Calculated properties

crystal; space group; system; method; remark; average electron effective mass [m_0]
In3GaSe3S; P3m1; under biaxial strain of +1% in the (0001) plane, other dimensions fixed; GLLB-SC; -; 0.12
PbSi4C7; P-6; +0.75% uniaxial strain along [1-100]; PBE+D3(BJ); doubtful: the gap is so narrow that the bands may be inverted; 0.05